| compound | symmetry | method | remark | result |
|---|---|---|---|---|
| LiBF4 | Cmcm | DFT-r2SCAN | without LO-TO splitting | highest-frequency Γ mode without LO–TO splitting 1112 cm-1 |
| tetragonal SnSrLi₂S₄ | I4̄2m, #121 | r²SCAN+rVV10 | - | bulk modulus 44 GPa |
| orthorhombic ZnCd₂S₃ | Cmc2₁, #36 | DFT-HSE06 | - | theoretical smallest direct gap 2.48 eV; ρ 4.55 g/cc; E_compound − E_competing phases 4 meV atom⁻¹ |
| SrAu3Ge | P4/nmm | r²SCAN, for the best-conducting or the mean polarisation | - | lowest plasmon energy for the electric field along the most conductive direction or averaged over directions 11.54 eV |
| orthorhombic AlBO₃ | Imm2, #44 | DFT-r2SCAN | - | ρ 2.25 g/cc; E_compound − E_competing phases 167 meV atom⁻¹ |
| Ba2Sr2Ti3GeO12 | R-3m | DD-RSH-CAM with spin-orbit coupling | - | theoretical Eg^dir − Eg (DD-RSH-CAM) 0.00 eV |
| monoclinic Sb₃AsO₆ | P2₁, #4 | DFT-HSE06 | - | theoretical smallest direct gap 4.26 eV |
| KLiBeH4 | P63 | DFT-r2SCAN | - | E_form -0.4 eV atom⁻¹ |
| LiRaF3 | Pm-3m | r²SCAN+rVV10 | - | static k value 12 |
| Ti2TaAgCd | Fmm2 | DFT-r2SCAN | - | E_form 0.0 eV atom⁻¹ |
| rhombohedral Be₂SrK₂F₈ | R3̄m, #166 | DFT-r2SCAN | - | magnetization M 0.0 μ_B/atom |
| monoclinic ZnLa₂GeN₄ | P2₁/m, #11 | DFT-r2SCAN | - | ρ 6.99 g/cc; E_compound − E_competing phases -35 meV atom⁻¹; energy of cohesion 5.01 eV atom⁻¹ |
| rhombohedral In₄Pt₄Na | R3̄m, #166 | r²SCAN, for the best-conducting or the mean polarisation | - | lowest plasmon energy for the electric field along the most conductive direction or averaged over directions 11.68 eV |
| tetragonal In₅IrLa | P4/mmm, #123 | DFT-r2SCAN | - | ρ 8.87 g/cc; E_compound − E_competing phases -28 meV atom⁻¹; energy of cohesion 3.83 eV atom⁻¹; N(EF) 0.33 per eV per atom |
| B2 AuLi | - | DFT-r2SCAN | - | E_form -0.5 eV atom⁻¹ |
| cubic AlNiNb | F4̄3m, #216 | DFT-r2SCAN | - | ρ 6.25 g/cc; E_compound − E_competing phases 95 meV atom⁻¹; energy of cohesion 5.30 eV atom⁻¹ |
| cubic HfNaCsF₆ | F4̄3m, #216 | r²SCAN, of the electrons alone, at long wavelengths | - | n 1.412; double refraction 0.000 |
| alpha-HgI₂ | P4₂/nmc, #137 | DD-RSH-CAM with spin-orbit coupling | - | theoretical Eg^dir − Eg (DD-RSH-CAM) 0.00 eV |
| BiInBr6 | R-3 | r²SCAN+rVV10 | - | electron band mass 1.08 m₀ |
| orthorhombic Sb₂SiO₅ | Cmc2₁, #36 | DFT-r2SCAN | - | largest principal effective mass of holes 10.14 m₀; energy separation to the next band at the valence band maximum 0.30 eV; smallest splitting between the lowest and next conduction bands near the conduction band minimum 0.28 eV; closest approach in energy of the top valence band to the next lower band around the VBM 0.13 eV |
| ThH2Br2 | P-4m2 | DFT-HSE06 | - | theoretical smallest direct gap 3.99 eV |
| hexagonal BiK₂Rb | P6₃/mmc, #194 | DFT-HSE06 | - | theoretical smallest direct gap 0.39 eV |
| trigonal RhCoCu₂O₄ | P3̄m1, #164 | DFT-r2SCAN | - | ρ 6.84 g/cc; E_compound − E_competing phases 33 meV atom⁻¹; energy of cohesion 4.59 eV atom⁻¹ |
| tetragonal PtK₂H₂F₂ | I4/mmm, #139 | DFT-r2SCAN | - | E_form -1.4 eV atom⁻¹ |
| monoclinic Na₃Sm₂B₃O₉ | C2, #5 | DFT-r2SCAN | - | E_form -2.9 eV atom⁻¹ |
| monoclinic HgCs₂I₄ | P2₁/m, #11 | DFT-r2SCAN | - | ρ 4.58 g/cc; E_compound − E_competing phases -7 meV atom⁻¹; energy of cohesion 2.19 eV atom⁻¹ |
| Cs3Pt2Ge2Cl | Pmmn | r²SCAN+rVV10 | - | ρ 5.78 g/cc; energy of cohesion 3.87 eV atom⁻¹; N(EF) 0.115 per eV per atom |
| trigonal CaAs₂O₆ | P3̄1m, #162 | DFT-r2SCAN | - | E_form -1.9 eV atom⁻¹ |
| cubic K₄Li₃Be₃BF₁₆ | P4̄3n, #218 | DFT-HSE06 | - | theoretical smallest direct gap 9.12 eV |
| triclinic Sn₁₇In₂ | P1, #1 | r²SCAN+rVV10 | - | frequency of the lowest Γ-point optical mode 18 cm-1; highest phonon frequency at Γ with the non-analytical term correction 199 cm-1 |
| cubic perovskite TaSrO₃ | Pm3̄m, #221 | DFT-PBE | - | magnetization M 0.0 μ_B/atom |
| rhombohedral ReSrN₃ | R3c, #161 | DFT-HSE06 | - | theoretical band gap 1.4 eV |